Calculated properties

When SiH₃N(CH₃)₂ + SiH₂Cl₂ → CH₃N(CH₃)SiH₂SiHCl₂ + H₂ (silylation, gas phase) is calculated with ωB97X-D3(BJ), the Si-Si distance (new bond in the first product) is 2.33 Å, the Si-Si Mayer bond order (new bond in the first product) is 0.90, the Hirshfeld charge on the Si at the reaction site in the first product is 0.27 e, the H-H distance (new bond in the second product) is 0.76 Å and the H-H Mayer bond order (new bond in the second product) is 1.00.